DFT results

Within RPBE//rev-vdW-DF2, an adlayer of CH on Al-terminated Ni2Al3(10-11) (1.21 nm² cell) (remark: not checked against measurements; the surface itself rearranges) is found to have a ΔE_f per adsorbate at 9.9 nm^-2 vs. CH₄(g) and H₂(g), mean of 1.63 eV and a ΔE_f per adsorbate at 10.8 nm^-2 vs. CH₄(g) and H₂(g), mean of 1.81 eV. Within rev-vdW-DF2, NH₂ adsorbed on Ir(100) (supercell area of 1.19 nm²) is found to have a ΔE_f per adsorbate at 10.1 nm^-2 vs. NH₃(g) and H₂(g), mean of -0.48 eV, a ΔE_f per adsorbate at 11.8 nm^-2 vs. NH₃(g) and H₂(g), mean of -0.32 eV and a ΔE_f per adsorbate at 13.4 nm^-2 vs. NH₃(g) and H₂(g), mean of -0.20 eV. an adlayer of atomic C on Al/Cu-terminated θ-CuAl2(101) (1.41 nm² cell) was studied in rev-vdW-DF2 (remark: not checked against measurements; the surface itself rearranges), where its ΔE_f per adsorbate at 0.7 nm^-2 vs. CH₄(g) and H₂(g), mean equals 2.19 eV. an adlayer of Al(CH₃) on Al/Cu-terminated η2-CuAl(001) (axes b < c < a) (supercell area of 1.23 nm²) was studied in RPBE//rev-vdW-DF2 (remark: not checked against measurements), where its adlayer formation energy per adsorbate at 0.8/nm², with bulk Al, gaseous CH₄ and gaseous H₂ as reference states equals 0.50 eV, its adlayer formation energy per adsorbate at 5.7/nm², with bulk Al, gaseous CH₄ and gaseous H₂ as reference states equals 0.32 eV, its adlayer formation energy per adsorbate at 8.1/nm², with bulk Al, gaseous CH₄ and gaseous H₂ as reference states equals 0.44 eV, its adlayer formation energy per adsorbate at 8.9/nm², with bulk Al, gaseous CH₄ and gaseous H₂ as reference states equals 0.66 eV, its adlayer formation energy per adsorbate at 9.7/nm², with bulk Al, gaseous CH₄ and gaseous H₂ as reference states equals 0.85 eV and its adlayer formation energy per adsorbate at 10.6/nm², with bulk Al, gaseous CH₄ and gaseous H₂ as reference states equals 1.02 eV. an adlayer of Al(CH₃) on the Al-terminated (100) surface of NiAl (supercell area of 1.0 nm²) was studied in optB88-vdW//rev-vdW-DF2 (remark: not checked against measurements), where its adlayer formation energy per adsorbate at 9.0/nm², with bulk Al, gaseous CH₄ and gaseous H₂ as reference states equals -0.09 eV and its adlayer formation energy per adsorbate at 10.0/nm², with bulk Al, gaseous CH₄ and gaseous H₂ as reference states equals 0.14 eV. Within optB88-vdW//rev-vdW-DF2, an adlayer of CH3O on Al/Ru-terminated RuAl(110) (1.01 nm² cell) (remark: not checked against measurements; the surface itself rearranges) is found to have a ΔE_f per adsorbate at θ = 9.9 nm⁻² (ref. CH₄(g), H₂O(g), H₂(g)) of 0.37 eV, a ΔE_f per adsorbate at θ = 10.9 nm⁻² (ref. CH₄(g), H₂O(g), H₂(g)) of 0.48 eV and a ΔE_f per adsorbate at θ = 11.8 nm⁻² (ref. CH₄(g), H₂O(g), H₂(g)) of 0.62 eV. a cyclopentadienyl (Cp) adlayer on Rh(100) (supercell area of 1.82 nm²) was studied in optB88-vdW//rev-vdW-DF2 (remark: not checked against measurements; a forced packing, past saturation), where its ΔE_f per adsorbate at 3.9 nm^-2 vs. CH₄(g) and H₂(g), mean equals 4.25 eV. a CH₃O adlayer on Al-terminated D0₂₃ ZrAl₃(110) (supercell area of 1.47 nm²) was studied in rev-vdW-DF2 (remark: not checked against measurements; the surface itself rearranges), where its ΔE_f per adsorbate at θ = 8.2 nm⁻² (ref. CH₄(g), H₂O(g), H₂(g)) equals -0.30 eV and its ΔE_f per adsorbate at θ = 10.9 nm⁻² (ref. CH₄(g), H₂O(g), H₂(g)) equals -0.17 eV.